[hybrid DFT (HSE06)] Zr3Pd4 [R-3], Zn substituting for Pd (site 2 of 3), 1 in 16: electronic density of states near the Fermi level (within about 0.4 eV) = 0.519 states/eV per atom
[r2SCAN+D3(BJ)-ATM] Zr5Te6 [P-3m1]: electronic density of states near the Fermi level (within about 0.4 eV) = 0.547 states/eV per atom
[DFT-PBEsol] Ti5WZn2 [I4/mmm], Nb substituting for Ti (next to 8 Ti, 2 W and 4 Zn), 1 in 20: electronic density of states near the Fermi level (within about 0.4 eV) = 1.242 states/eV per atom
[DFT (r2SCAN)] delta-hafnium(III) nitride, Cd_{Hf} defect, 3.7% Cd: electronic density of states near the Fermi level (within about 0.4 eV) = 0.266 states/eV per atom
[DFT (r2SCAN)] ZnIn2 [Fm-3m], Hg substituting for In, 1 in 16 (remark: doubtful): electronic density of states near the Fermi level (within about 0.4 eV) = 0.328 states/eV per atom
[DFT-PBEsol] lanthanum cobaltate (LaCoO3) [Pnma] (remark: doubtful: the average over energy may be far from the value at the Fermi level itself, and can even change the other way): electronic density of states near the Fermi level (within about 0.4 eV) = 0.691 states/eV per atom
[DFT-PBEsol] MnRhBi3 [C2/m], Zn substituting for Mn (10-fold site), 1 in 6: electronic density of states near the Fermi level (within about 0.4 eV) = 0.527 states/eV per atom, spin polarization near the Fermi level = -5.14 %, total magnetic moment per cell = 18.05 μ_B, largest atomic spin magnetic moment = 3.912 μ_B
[BEEF-vdW] HfMoAs [P31m], Sn substituting for As (9-fold site), 1 in 9: electronic density of states near the Fermi level (within about 0.4 eV) = 0.550 states/eV per atom
[hybrid DFT (HSE06)] Ti3VC2P2 [P3m1]: electronic density of states near the Fermi level (within about 0.4 eV) = 0.330 states/eV per atom
[DFT-PBEsol] AlCu5AgPt [R3m], Li_{Ag} defect, 1 in 4: electronic density of states near the Fermi level (within about 0.4 eV) = 0.351 states/eV per atom
[DFT-PBEsol] WNb3CN3 [P3m1], B_{N} defect (site 1 of 3), 1 in 12: electronic density of states near the Fermi level (within about 0.4 eV) = 0.254 states/eV per atom
[HISS] WTa3S6Te2 [P1], V_{S}⁰ defect (site 5 of 6), 24-atom cell: electronic density of states near the Fermi level (within about 0.4 eV) = 0.363 states/eV per atom
[DFT-PBEsol] Au2Pd3Cr [P2/m], Co_{Pd} defect (next to 6 Au, 2 Cr and 4 Pd), 1 in 12: electronic density of states near the Fermi level (within about 0.4 eV) = 0.923 states/eV per atom, spin polarization near the Fermi level = -12.48 %, total magnetic moment per cell = 2.101 μ_B, largest atomic spin magnetic moment = 3.210 μ_B
[DFT-PBEsol] AgNiLa2 [P2_1/m], Ag_{La}⁰ defect (next to 3 Ag and 4 Ni), 32-atom cell: electronic density of states near the Fermi level (within about 0.4 eV) = 0.863 states/eV per atom
[rev-vdW-DF2] Ti4N [Pm-3m], neutral Ti interstitial, 35-atom cell: electronic density of states near the Fermi level (within about 0.4 eV) = 0.978 states/eV per atom
[DFT-PBEsol] IrPdGe [P4/nmm], Co substituting for Ir, 1 in 8: electronic density of states near the Fermi level (within about 0.4 eV) = 0.756 states/eV per atom, spin polarization near the Fermi level = -9.93 %, total magnetic moment per cell = 0.876 μ_B, largest atomic spin magnetic moment = 0.644 μ_B
[DFT-PBEsol] FePd2Cu [P4/mmm]: electronic density of states near the Fermi level (within about 0.4 eV) = 0.725 states/eV per atom, spin polarization near the Fermi level = -42.05 %, largest atomic spin magnetic moment = 3.013 μ_B
[HSE12s] WTi2 [P-3m1], Ta_{Ti} defect, 1 in 36 (remark: doubtful: the cells may differ in a second way, such as a distortion that only some of them made, so their differences needn't come from the stated change): electronic density of states near the Fermi level (within about 0.4 eV) = 1.076 states/eV per atom
[TM] Y5Hf3As8 [R-3m], Ge substituting for As (next to 3 Hf and 3 Y), 1 in 16: electronic density of states near the Fermi level (within about 0.4 eV) = 0.285 states/eV per atom
[hybrid DFT (HSE06)] NaCl-type yttrium monoselenide, As_{Se} defect, 1 in 27: electronic density of states near the Fermi level (within about 0.4 eV) = 0.383 states/eV per atom
[HSE12] Sn5NiY3 [P31m], V_{Sn}⁰ defect (10-fold site), 27-atom cell: electronic density of states near the Fermi level (within about 0.4 eV) = 0.410 states/eV per atom
[AM05] Y8CN3 [R-3m], Ta_{Y} defect (next to 3 N), 1 in 32: electronic density of states near the Fermi level (within about 0.4 eV) = 0.792 states/eV per atom
[DFT-PBEsol] CaCu2O3 [Pmmn], N substituting for O (4-fold site), 1 in 24: electronic density of states near the Fermi level (within about 0.4 eV) = 0.290 states/eV per atom
[DFT (r2SCAN)] Ti3WHfC5 [R3m]: electronic density of states near the Fermi level (within about 0.4 eV) = 0.227 states/eV per atom
[optPBE-vdW] Pt3Ti4 [R-3]: electronic density of states near the Fermi level (within about 0.4 eV) = 1.063 states/eV per atom
[HISS] NiBa2P [R3m], Ni_{P}⁰ defect, 28-atom cell: electronic density of states near the Fermi level (within about 0.4 eV) = 0.421 states/eV per atom
[DFT-PBEsol] CrIrTlO6 [P312] (remark: doubtful): electronic density of states near the Fermi level (within about 0.4 eV) = 0.591 states/eV per atom, spin polarization near the Fermi level = 29.41 %, largest atomic spin magnetic moment = 1.402 μ_B
[AM05] InY3N2 [P6_3/mmc]: electronic density of states near the Fermi level (within about 0.4 eV) = 0.416 states/eV per atom
[hybrid DFT (HSE06)] Ga3ZnY2 [P3m1]: electronic density of states near the Fermi level (within about 0.4 eV) = 0.390 states/eV per atom
[DFT (LDA)] In3TeSeS2 [P-1]: electronic density of states near the Fermi level (within about 0.4 eV) = 0.218 states/eV per atom
[DFT (r2SCAN)] WTa4C2N3 [P3m1], Nb_{Ta} defect (site 2 of 4), 1 in 16: electronic density of states near the Fermi level (within about 0.4 eV) = 0.275 states/eV per atom
[SG4] BiCu2Sc2 [P4/mbm]: electronic density of states near the Fermi level (within about 0.4 eV) = 0.582 states/eV per atom